Crystal & Space group & Method & Result \\
\hline
MgPtO3 & R3c & r2SCAN & C11 319 GPa; C12 142 GPa; C13 156 GPa; C33 268 GPa; C44 134 GPa; C14 -26.3 GPa \\
tetragonal CaIn2Ga2 & I4/mmm & r2SCAN & Ga 4p electron count per atom (filled states) 2.5; Ga 4p-band center vs. EF (occupied states) -3.33 eV \\
tetragonal Ca2Pd4AlGe3 & P-4m2 & r2SCAN & plasma energy ħω_p 4.96 eV; Fermi-surface rms average of vF 6.00 ×10⁵ m/s; resistivity–mean free path product (ρλ) 12.4 ×10⁻¹⁶ Ω m²; lowest Drude plasma frequency 3.79 eV; plasma frequency along the direction where it is highest 5.45 eV; electrical resistivity times electron mean free path (ρ·λ) for transport along the best axis 10.0 ×10⁻¹⁶ Ω m² \\
Rb2MgZnF6 & Fm-3m & r2SCAN & E_above_hull 1 meV per atom; E_coh 4.17 eV atom⁻¹; crystal density 4.57 g/cc \\